- Sc₉Sb₅O₅ in P4/n, (1 0 0) surface: r2SCAN (remark: on (100), with the saddle 0.03 eV below the gas) barrier to splitting gaseous H2 in r2SCAN 0 eV
- SnZnAg₂Te₃S in Cm, Ag vacancy: the study of a defect in HSE06 (with r2SCAN+rVV10's lattice and size correction) defect's acceptor level by HSE06, above the valence-band top 0.07 eV, defect's deepest level by HSE06, from the nearer band edge 0.07 eV
- Ga₇Gd₂₄BO₄₈ in Cm, (1 1 -1) surface: r2SCAN (remark: may be polar) surface energy 1.31 J/m²
- beta-cadmium diphosphide in P4₃2₁2, F interstitial defect: the study of a defect (r2SCAN, against HSE06's band edges) defect's formation energy in mid-gap, under the growth that favours it 0.86 eV, interstitial's formation energy in mid-gap, from its element -2.63 eV
- Tb₂SeF₄ in R-3m: HSE06 (remark: 4f levels left out) calculated band gap 4.33 eV
- ReLa₄Si₅O₁₈ in P1: r2SCAN (remark: the magnetic order is undecided) net magnetic moment 0.04 μB per atom
- PbCs₂O₂ in P-1, Li substituting for Pb: r2SCAN+rVV10, against HSE06's band edges defect's acceptor level, above the valence-band top 1.30 eV, defect's deepest level, from the nearer band edge 1.30 eV
- L12-ordered AgCu₃, (2 2 1) surface: r2SCAN surface energy 1.43 J/m²
- A15 Nb₃Te, (1 1 0) surface: LDA surface energy 1.92 J/m²
- antiperovskite AlLa₃N in Pm-3m, (2 1 1) surface: r2SCAN+rVV10 surface energy 1.18 J/m²
- CuYBaTe₃ in Cmcm, (1 3 0) surface: r2SCAN+rVV10 (remark: about 1.0 eV more on a face of like energy) semilocal electron affinity 3.28 eV, semilocal ionisation energy 4.04 eV
- Ti₅Te₄ in I4/m: r2SCAN+rVV10 formation energy -0.80 eV per atom
- Mn₂Zr in R-3m: r2SCAN density 6.72 g/cm³, energy above competing phases 34 meV/atom, cohesive energy 4.19 eV/atom, states at Fermi level 0.80 per eV per atom
- BiHoTe₃ in R3m: HSE06+D3 volume 31.8 Å³ per atom
- BaPd2PbAs in I4/mmm: r2SCAN net magnetic moment 0.00 μB per atom
- LaIrAs in I41md: PBEsol net magnetic moment 0.00 μB per atom
- AlInAg₂Te₄ in I-4: G0W0 with spin-orbit coupling calculated band gap 1.46 eV
- Zn₆VO₁₆P₃ in P1, In substituting for vanadium: r2SCAN, against HSE06's band edges defect's donor level, below the conduction-band bottom 3.22 eV, peak of the defect's emission 1.51 eV, defect's classical barrier to capture 0.40 eV
- NbTe₃ in Cmcm: r2SCAN shear modulus 21 GPa, Young's modulus 53 GPa
- YLiI₄ in P2/c, (0 1 0) surface: r2SCAN ionization potential 6.98 eV
- TiCa₆O₈ in Fm-3m: r2SCAN+U formation energy -3.33 eV per atom
- La2PI2 in P-3m1: r2SCAN+D4 net magnetic moment 0.00 μB per atom
- TaOI₂ in C2/m: optB86b-vdW calculated band gap 0.81 eV
- Ti₂YLaO₆ in Pmc2₁: r2SCAN+U net magnetic moment 0.00 μB per atom